crystal & symmetry & theory & result \\
\hline
As2H2Hg3O8 & C2/c, #15 & r2SCAN+rVV10 & mean atoms-in-molecules (AIM) basin volume for Hg 21.4 Å^3; mean atoms-in-molecules (AIM) basin volume for H 1.2 Å^3; mean atoms-in-molecules (AIM) basin volume for As 7.8 Å^3; mean atoms-in-molecules (AIM) basin volume for O 14.6 Å^3 \\
Ca3Rh2Ag & P4/mmm & DFT (r2SCAN) & mean atoms-in-molecules (AIM) basin volume for Ca 13.4 Å^3; mean atoms-in-molecules (AIM) basin volume for Rh 28.3 Å^3; mean atoms-in-molecules (AIM) basin volume for Ag 30.9 Å^3 \\
La6Rh3P & P21/m & DFT (r2SCAN) & mean atoms-in-molecules (AIM) basin volume for La 26.3 Å^3; mean atoms-in-molecules (AIM) basin volume for Rh 32.6 Å^3; mean atoms-in-molecules (AIM) basin volume for P 33.3 Å^3 \\
CsRb2Pb2F7 & C2/m & DFT (r2SCAN) & mean atoms-in-molecules (AIM) basin volume for Cs 37.0 Å^3; mean atoms-in-molecules (AIM) basin volume for Rb 28.4 Å^3; mean atoms-in-molecules (AIM) basin volume for Pb 21.5 Å^3; mean atoms-in-molecules (AIM) basin volume for F 18.1 Å^3 \\
La8As4Se3S & R-3m & r2SCAN+rVV10 & mean atoms-in-molecules (AIM) basin volume for La 23.1 Å^3; mean atoms-in-molecules (AIM) basin volume for As 34.6 Å^3; mean atoms-in-molecules (AIM) basin volume for Se 33.5 Å^3; mean atoms-in-molecules (AIM) basin volume for S 30.8 Å^3 \\
NdVO4 & I41/amd & DFT (r2SCAN) & mean atoms-in-molecules (AIM) basin volume for Nd 15.9 Å^3; mean atoms-in-molecules (AIM) basin volume for V 7.5 Å^3; mean atoms-in-molecules (AIM) basin volume for O 15.9 Å^3 \\
C8H12Cl3N5Os & C2/c, #15 & r2SCAN+rVV10 & mean atoms-in-molecules (AIM) basin volume for Os 12.6 Å^3; mean atoms-in-molecules (AIM) basin volume for C 10.2 Å^3; mean atoms-in-molecules (AIM) basin volume for N 12.6 Å^3; mean atoms-in-molecules (AIM) basin volume for H 5.8 Å^3; mean atoms-in-molecules (AIM) basin volume for Cl 29.6 Å^3 \\
Na2Ni2ZrS4 & P-1 & DFT (r2SCAN) & mean atoms-in-molecules (AIM) basin volume for Na 9.4 Å^3; mean atoms-in-molecules (AIM) basin volume for Ni 12.1 Å^3; mean atoms-in-molecules (AIM) basin volume for Zr 12.4 Å^3; mean atoms-in-molecules (AIM) basin volume for S 26.7 Å^3 \\